Simulation summary

| Formula | Symmetry | System | Functional | Remark | Surface energy γ [J m-2] | experiment |
|---|---|---|---|---|---|---|
| FLi2O2V | C2/m | (110) facet, 7.9 Å film | DFT (LDA) | doubtful: it includes the strain energy of another functional's geometry | 1.37 | - |
| AlAs2Ga2Sb | I-4m2 | (100) facet, 4.1 Å film | optB88-vdW | doubtful: it includes the strain energy of another functional's geometry | 0.58 | - |
| NiRuSi2 | P2_1 | (100) facet, 9.1 Å film | PET-OMat-S (machine-learned potential) | - | 2.29 | - |
| zinc-blende CdTe | F-43m | (110) surface, 7.0 Å film | DFT (LDA) | doubtful: it includes the strain energy of another functional's geometry | 0.35 | - |
| CoNiPt | P3m1 | (11-20) facet, 6.5 Å film | DFT-PBEsol | - | 2.37 | - |
| AuIn | P4/mmm | (110) surface, 13.4 Å film | PBE+rVV10L | doubtful: it includes the strain energy of another functional's geometry | 0.57 | - |
| ordered Hf0.5Ti0.5O2 | P2/c | (010) facet, 11.2 Å film | DFT-PBE | - | 0.87 | - |
| MoN | P6_3/mmc | (11-20) facet, 5.6 Å film | DFT-PBE | doubtful: it includes the strain energy of another functional's geometry | 2.36 | - |
| NbPS | Immm | (001) facet, 17.8 Å film | DFT-PBEsol | - | 1.42 | - |
| ZrTiInN | P-6m2 | (11-20) surface, 6.4 Å film | DFT-PBE | - | 1.58 | - |
| PtNiSi2 | Pmn21 | (100) surface, 3.5 Å film | DFT-PBEsol | - | 1.88 | - |
| Ni3Pt | C2/m | (100) facet, 12.7 Å film | DFT-PBEsol | doubtful: it includes the strain energy of another functional's geometry | 2.41 | - |
| LaFeSi | P4/nmm | (100) surface, 16.2 Å film | revPBE | doubtful: it includes the strain energy of another functional's geometry | 1.26 | - |
| ordered AlP0.5As0.5 | R3m | (11-20) facet, 7.9 Å film | DFT-PBE | - | 0.79 | - |
| orthorhombic Ag2O4S | Fddd | (001) facet, 15.3 Å film | DFT (LDA) | doubtful: it includes the strain energy of another functional's geometry | 0.67 | - |
| Ag | Fm-3m | (111) surface, 21.5 Å film | DFT-PBEsol | doubtful: it includes the strain energy of another functional's geometry | 1.01 | Ag (Fm-3m): mean surface energy = 1.14 J/m² |